Computed values

Compound & Symmetry & System & Functional & Remark & Result \\
\hline
wurtzite GaN & - & O_i, charge -1, spin 1/2, about Cs symmetry & HSE06 hybrid DFT & this charge is never the stable one & total spin population on the Ga atoms -0.01 electrons; total spin population on the N atoms 0.74 electrons; total spin population on the O atoms 0.27 electrons \\
monoclinic InGaZnO4 & P2/m & Zn_Ga-Sn_In, Ga and Zn ordered in rows, charge +1, spin 1/2, on the In site with 6 O at a mean 2.19 Å, about Cs symmetry & HSE06 hybrid DFT & - & total spin population on the Ga atoms -0.01 electrons; total spin population on the In atoms 0.00 electrons; total spin population on the O atoms 1.00 electrons; total spin population on the Sn atoms 0.00 electrons; total spin population on the Zn atoms 0.01 electrons \\
β-Ga2O3 & - & V_Ga-Si_Ga, charge -1, spin 1/2, on the Ga site with 4 O at a mean 1.84 Å and the Ga site with 4 O at a mean 1.84 Å, about Cs symmetry & PBEsol on HSE06 geometries & this charge is never the stable one & total spin population on the Ga atoms -0.01 electrons; total spin population on the O atoms 1.01 electrons; total spin population on the Si atoms 0.00 electrons \\